crystal, space group, theory, mixing enthalpy with respect to P2/m Na2AlScTe4 and P2/m Na2AlScSe4 [meV/atom]
Na4Al2Sc2Te5Se3, Cm, PBEsol, 20.39